compound & symmetry & theory & result \\
\hline
Rb2GeF6 & P-3m1 & r²SCAN & ε_inf 2.11 \\
NaAgCdS2 & P3m1, No. 156 & r²SCAN & ε_inf 6.04; frequency of the softest optical mode at the Brillouin-zone center 44 cm^-1; highest optical phonon frequency for q → 0 including the nonanalytic term 266 cm^-1 \\
ZnSnF6 & Fm-3m, No. 225 & GGA-PBEsol & ε_inf 2.23; frequency of the softest optical mode at the Brillouin-zone center -56 cm^-1; highest optical phonon frequency for q → 0 including the nonanalytic term 634 cm^-1 \\
Rb2HfF6 & P-3m1, No. 164 & r²SCAN & ε_inf 2.17 \\